InSrGe (space group No. 12) was studied in r²SCAN, where its ΔEf equals -0.57 eV/atom.
Within r2SCAN+rVV10, MgCaSbI (space group No. 166) is found to have a ΔEf of -1.24 eV/atom.
Within r²SCAN, Mn₄WTi₅ (space group No. 123) is found to have a ΔEf of -0.07 eV/atom.
Within r²SCAN, Na₂TbWO₈P (space group No. 73) is found to have a ΔEf of -2.76 eV/atom.
GaAgRb₂F₆ (space group No. 225) was studied in r²SCAN, where its ΔEf equals -2.69 eV/atom.
Within r2SCAN+rVV10, SnLa₆Te₅ (space group No. 12) is found to have a ΔEf of -1.73 eV/atom.
RbAg3SeS (space group C2/m) was studied in r²SCAN, where its ΔEf equals -0.52 eV/atom.
Cd₂CaP₂ (space group No. 164) was studied in r²SCAN, where its ΔEf equals -0.72 eV/atom.
Within r²SCAN, Ta3Pt4 (space group I4/mmm) is found to have a ΔEf of -0.73 eV/atom.
Within r²SCAN, Ga₆Cu₆Hf (space group No. 71) is found to have a ΔEf of -0.23 eV/atom.
Ti4PdZn (space group P4/mmm) was studied in r²SCAN, where its ΔEf equals -0.32 eV/atom.
Within r²SCAN, Cu₃Sr₃Si (space group No. 12) is found to have a ΔEf of -0.16 eV/atom.
Np₂RhLi₃Se₆ (space group No. 12) was studied in r²SCAN, where its ΔEf equals -1.39 eV/atom.
Within r²SCAN, TiNb2Zn6 (space group P6/mmm) is found to have a ΔEf of -0.14 eV/atom.
InFe₂Ti₃ (space group No. 123) was studied in r²SCAN, where its ΔEf equals -0.21 eV/atom.
Within r²SCAN, Al₅AuFe₄ (space group No. 123) is found to have a ΔEf of -0.22 eV/atom.